- Al1 Ga1 In3 P6 Sc1 (C2): HSE formation energy -0.53 eV per atom
- NbVC (C2/m): PET-OMAD-S (machine-learned potential) formation energy -0.47 eV per atom